Simulation summary

When the V_P⁰ defect in BeNaP (space group P6₃/mmc, No. 194) (54-atom supercell, referenced to the pure elements) is calculated with DFT-HSE06 (remark: doubtful: it includes the strain energy of another functional's geometry), the formation energy E_f is 5.09 eV.

When a neutral Zn-on-Sc antisite in Sc4CdZnO8 (space group F-43m) (28-atom cell, from the pure elements) is calculated with r²SCAN+D3(BJ)-ATM, the formation energy E_f is 7.69 eV.

When the Ga_As⁰ defect (site 2 of 4) in Ga₄InNAs₄ (space group Cm, No. 8) (30-atom supercell, referenced to the pure elements) is calculated with PET-OMat-S (machine-learned potential), the formation energy E_f is 1.32 eV.

When the Au_Cu⁰ defect (next to 1 Au and 11 Cu) in Cu₄Au (space group Immm, No. 71) (35-site supercell, μ_Cu at the Cu-rich limit) is calculated with optB88-vdW (remark: doubtful: it includes the strain energy of another functional's geometry), the formation energy E_f is 0.19 eV.

We ran DFT-PBEsol on a neutral Si vacancy (next to 8 Mo and 2 Si) in Mo9NiSi6 (space group C2) (32-atom cell, from the pure elements) and found that its formation energy E_f is 2.45 eV.

When a neutral Mg-on-Si antisite (site 1 of 2) in Mg2Si (space group P-62m) (54-atom cell, Mg-rich) is calculated with DFT-PBEsol, the formation energy E_f is 1.53 eV.

When the Se_Mo⁰ defect (next to 4 Se and 2 Te) in Mo₃WSe₇Te (space group Pm, No. 6) (24-atom supercell, referenced to the pure elements) is calculated with rVV10, the formation energy E_f is 4.12 eV.

We ran DFT-r2SCAN on the Hf_In⁰ defect in InPd₂Hf (space group P4/mmm, No. 123) (32-atom supercell, referenced to the pure elements) and found that its formation energy E_f is 0.11 eV.

When the Ru_W⁰ defect (next to 4 Pt, 4 Ru and 4 W) in Pt₂Ru₃W₃ (space group Pmmm, No. 47) (32-atom supercell, referenced to the pure elements) is calculated with PET-OMat-S (machine-learned potential), the formation energy E_f is -0.06 eV.

We ran DFT-HSE06 on the Krᵢ⁰ defect in zinc molybdenum oxide (space group C2/m, No. 12) (24-atom supercell, referenced to the pure elements) and found that its formation energy E_f is 2.98 eV.

We ran PET-OMat-S (machine-learned potential) on a neutral Pt vacancy (next to 4 Mn and 8 Pt) in MnCoPt6 (space group P4/mmm) (32-atom cell, from the pure elements) (remark: not the ground state) and found that its formation energy E_f is 1.44 eV.

We ran PBEsol+D3(BJ) on the Seᵢ⁰ defect in LaCa₂Se₃ (space group P3̄m1, No. 164) (24-atom supercell, referenced to the pure elements) (remark: doubtful: it includes the strain energy of another functional's geometry) and found that its formation energy E_f is 0.49 eV.

When a neutral Cd vacancy in CdSn2Te3 (space group I4/mmm) (30-atom cell, from the pure elements) is calculated with optPBE-vdW (remark: doubtful: it includes the strain energy of another functional's geometry), the formation energy E_f is 0.66 eV.

When the V_La⁰ defect (next to 3 P and 3 S) in La₃P₂S (space group P3̄m1, No. 164) (54-atom supercell, referenced to the pure elements) is calculated with DFT-HSE06 (remark: doubtful: it includes the strain energy of another functional's geometry), the formation energy E_f is 4.34 eV.

We ran DFT-HSE06 on the V_Si⁰ defect in NbTaSi₂P₂ (space group P4mm, No. 99) (24-atom supercell, referenced to the pure elements) (remark: doubtful: it includes the strain energy of another functional's geometry) and found that its formation energy E_f is 1.91 eV.

We ran DFT-HSE06 on a neutral I-on-Br antisite in Rb2TiBrI5 (space group I4mm) (36-atom cell, from the pure elements) and found that its formation energy E_f is 0.58 eV.

We ran r²SCAN+D4 on the Sᵢ⁰ defect in barium zinc oxysulfide (space group Pca2₁, No. 29) (32-atom supercell, referenced to the pure elements) (remark: doubtful: it includes the strain energy of another functional's geometry) and found that its formation energy E_f is 0.44 eV.

When the Hᵢ⁰ defect in Pb₄Mg₃Se₇ (space group C2/m, No. 12) (42-atom supercell, referenced to the pure elements) is calculated with AM05 (remark: doubtful: it includes the strain energy of another functional's geometry), the formation energy E_f is 1.65 eV.

We ran DFT-PBEsol on the Zn_Pd⁰ defect (site 1 of 7) in ZnPd₁₄As (space group Amm2, No. 38) (32-atom supercell, referenced to the pure elements) and found that its formation energy E_f is -1.40 eV.

We ran r²SCAN+D3(BJ)-ATM on the Cuᵢ⁰ defect in TaRhO₄ (space group P2/c, No. 13) (48-atom supercell, referenced to the pure elements) and found that its formation energy E_f is 3.47 eV.

We ran DFT-HSE06 on the V_S⁰ defect in Hg₂Be₂STe₃ (space group Pmm2, No. 25) (32-atom supercell, referenced to the pure elements) (remark: doubtful: it includes the strain energy of another functional's geometry) and found that its formation energy E_f is 1.56 eV.

When the V_B⁰ defect (site 2 of 2) in Ga₂BP₃ (space group P3m1, No. 156) (48-atom supercell, referenced to the pure elements) is calculated with DFT-PBEsol (remark: doubtful), the formation energy E_f is 1.60 eV.

We ran PET-MAD-S 1.6 (machine-learned potential) on the V_Bi⁰ defect in Bi₂Ca₄Sb (space group I4̄2d, No. 122) (28-atom supercell, referenced to the pure elements) and found that its formation energy E_f is 0.97 eV.

We ran SG4 on the S_Te⁰ defect (site 1 of 6) in Zn₂Cd₅STe₆ (space group P1, No. 1) (28-atom supercell, referenced to the pure elements) (remark: doubtful: it includes the strain energy of another functional's geometry) and found that its formation energy E_f is -0.26 eV.

When the V_Sn⁰ defect (next to 3 Sc, 6 Sn and 3 Zr) in Sn₂ZrSc₃N₂ (space group P3m1, No. 156) (32-atom supercell, referenced to the pure elements) is calculated with DFT (LDA) (remark: doubtful: it includes the strain energy of another functional's geometry), the formation energy E_f is 2.55 eV.

When the V_O⁰ defect (site 1 of 3) in barium manganese trioxide (space group R3m, No. 160) (30-atom supercell, referenced to the pure elements) is calculated with DFT-HSE06 (remark: doubtful: it includes the strain energy of another functional's geometry), the formation energy E_f is 2.33 eV.

When the V_B⁰ defect (site 1 of 2) in In₂B₂PAs₃ (space group Cm, No. 8) (32-atom supercell, referenced to the pure elements) is calculated with r²SCAN+rVV10, the formation energy E_f is -1.18 eV.

We ran GAM on the V_As⁰ defect (next to 3 Ga and 1 In) in GaInAsSb (space group P1, No. 1) (32-atom supercell, referenced to the pure elements) (remark: doubtful: it includes the strain energy of another functional's geometry) and found that its formation energy E_f is 1.95 eV.

We ran DFT-HSE06 on a neutral Ge-on-Pd antisite in PdNiGe (space group P4/nmm) (24-atom cell, from the pure elements) (remark: doubtful: it includes the strain energy of another functional's geometry) and found that its formation energy E_f is 2.99 eV.

When the La_Cu⁰ defect (next to 6 Cu and 6 La) in ZnCu₈La₃ (space group P3m1, No. 156) (36-atom supercell, referenced to the pure elements) is calculated with DFT-r2SCAN, the formation energy E_f is 1.42 eV.

When the Ag_Ca⁰ defect (20-fold site) in Zn₂Ag₇Ca₃ (space group C2/m, No. 12) (36-atom supercell, referenced to the pure elements) is calculated with DFT-PBEsol, the formation energy E_f is 1.43 eV.

When the V_Sr⁰ defect in CaSrNI (space group P6̄m2, No. 187) (32-atom supercell, referenced to the pure elements) is calculated with DFT-PBEsol, the formation energy E_f is 4.78 eV.